Calculated properties

F-43m InSb(110) on Fd-3m Mg2GeO4(110); r2SCAN+rVV10 with HSE06 band edges; VBO (InSb relative to Mg2GeO4) 3.73 eV; CBO (InSb relative to Mg2GeO4) -1.44 eV
AlB2-type YSi2 (10-10)/cubic CdS (110) interface; r2SCAN+rVV10; shortest interfacial contact distance 2.55 Å; interface dipole Δ -0.22 eV
Pnnm PtO2(010) on Cmcm YBO3(100); r2SCAN+rVV10; work of separation 1.41 J/m^2; shortest interfacial contact distance 2.07 Å; interface dipole Δ 2.48 eV
crystalline Zr3Lu on amorphous Al2O3 with 2 O/nm² between them; r²SCAN (remark: a learned potential made the glass; this method failed its lab check); effective work function 3.396 eV
monoclinic TaSb2 (20-1)/tetragonal Zr2Si (211) interface; r2SCAN+rVV10; work of separation 2.32 J/m^2; shortest interfacial contact distance 2.61 Å; work function of TaSb2 minus that of Zr2Si 0.80 eV
Hf2Si on top of Si (100), with Au segregation; r²SCAN; interfacial energy 0.93 J/m^2
fcc Cu (111)/C15 ScNi2 (111) interface; r2SCAN+rVV10; work of separation 3.89 J/m^2; shortest interfacial contact distance 2.45 Å; work function of Cu minus that of ScNi2 0.36 eV
crystalline Ta3Pt/HfO2 interface, with 2 interfacial O atoms per nm²; r2SCAN with HSE06 band edges (remark: a learned potential made the glass; doubtful); Schottky barrier to the valence band 3.953 eV
tetragonal AgGaSe2 (110)/tetragonal AgAlSe2 (110), fit 3; r2SCAN+rVV10 with HSE06 band edges (remark: this method missed its lab check); VBO (AgGaSe2 relative to AgAlSe2) 0.32 eV; CBO (AgGaSe2 relative to AgAlSe2) -0.60 eV
ZrIr3 on top of Ge (110); r2SCAN with HSE06 band edges (remark: this method failed its lab check); Schottky barrier to the conduction band 0.47 eV; Schottky barrier to the valence band 0.19 eV
perovskite YScO3 (100) covered by orthorhombic Pd3S (110); r2SCAN+rVV10 with HSE06 band edges (remark: this method failed a lab check: a barrier's change between two metals on one substrate); Schottky barrier to the conduction band 3.52 eV; Schottky barrier to the valence band 2.78 eV
tetragonal NbTe4 (110)/monoclinic Nb2O5 (001) interface; r2SCAN+rVV10; shortest interfacial contact distance 2.95 Å; interface dipole Δ -1.18 eV
V3Rh on top of SiGe (100); r2SCAN with HSE06 band edges (remark: this method failed its lab check); Schottky barrier to the conduction band 0.61 eV; Schottky barrier to the valence band 0.43 eV
Ru2Si on Si(110), with segregated Sn; r2SCAN with HSE06 band edges (remark: this method failed its lab check); Schottky barrier to the conduction band 0.61 eV; Schottky barrier to the valence band 0.51 eV
tetragonal SrWO4 (112)/triclinic HfZrO4 (001) [baddeleyite (001)]; r2SCAN+rVV10 with HSE06 band edges; VBO (SrWO4 relative to HfZrO4) -0.37 eV; CBO (SrWO4 relative to HfZrO4) 0.21 eV
orthorhombic Ba2ZnSb2 (010)/tetragonal ZnP2 (001); r2SCAN+rVV10 with HSE06 band edges; VBO (Ba2ZnSb2 relative to ZnP2) 0.58 eV; CBO (Ba2ZnSb2 relative to ZnP2) -0.92 eV
stannite Cu2CdSnTe4 (001) covered by tetragonal CoPt (001); r2SCAN+rVV10 with HSE06 band edges (remark: this method failed a lab check: a barrier's change between two metals on one substrate); Schottky barrier to the conduction band 0.26 eV; Schottky barrier to the valence band 0.25 eV
PtTeSe/phosphorene van der Waals heterostructure; r2SCAN+rVV10 with HSE06 band edges; CBO (PtTeSe relative to phosphorene) -0.597 eV
cubic BaNbO3 (110)/tetragonal CuGaSe2 (110) interface; r2SCAN+rVV10; shortest interfacial contact distance 1.88 Å; interface dipole Δ -0.78 eV
cubic ScAs (100)/hexagonal TaSi2 (10-11) interface; r2SCAN+rVV10; work of separation 1.71 J/m^2; shortest interfacial contact distance 2.43 Å; work function of ScAs minus that of TaSi2 -0.30 eV
I4/mmm TiAl3(001) on P63/mmc RhTe(10-10); r2SCAN+rVV10; work of separation 2.99 J/m^2; shortest interfacial contact distance 2.54 Å; work function of TiAl3 minus that of RhTe -0.55 eV
Pt (111) on top of Ti5Si3 (10−10); r2SCAN+rVV10; separation between the metal and substrate slabs 1.73 Å
bcc Nb (110)/hexagonal Nb4AlC3 (0001) interface; r2SCAN+rVV10; work of separation 4.85 J/m^2; shortest interfacial contact distance 2.90 Å; work function of Nb minus that of Nb4AlC3 0.09 eV
CrB on ZnO(10-10); r2SCAN with HSE06 band edges (remark: this method failed its lab check); Schottky barrier to the conduction band -0.08 eV; Schottky barrier to the valence band 2.58 eV